Computed values

We ran LAK on r2SCAN geometries on a Ga atom (neighbours O at 1.83, 1.86, 1.86 and 1.87 Å; nearest metal Ga at 3.05 Å; 4.07 Å from the defect) at an O vacancy (charge +1; the missing O was bonded to 3 Ga; nearest metals Ga at 1.7 Å, Ga at 1.9 Å, Ga at 2.4 Å, Ga at 3.3 Å and Ga at 3.6 Å) in amorphous-phase Ga₂O₃ (remark: a learned potential made the glass; this form is never the stable one in HSE06) and found that its integrated s spin density within the atom's PAW sphere is 0.004 electrons, its p-electron spin moment of the atom within its PAW sphere is 0.004 electrons and its l = 2 spin population in the atom's PAW augmentation sphere is 0.001 electrons.

When an O atom (bonded to 1 In and 2 Ga; 3.94 Å from the defect) at an O vacancy (charge +2; the missing O was bonded to 1 Ga and 3 Zn; nearest metals Zn at 2.2 Å, Zn at 2.4 Å, Ga at 2.7 Å, Zn at 2.9 Å and In at 3.5 Å) in amorphous oxide with a metal composition of In:Ga:Zn = 1:2:1 is calculated with LAK on r2SCAN geometries (remark: such values missed their lab check; a learned potential made the glass), the NQCC C_Q for ¹⁷O is 4.06 MHz.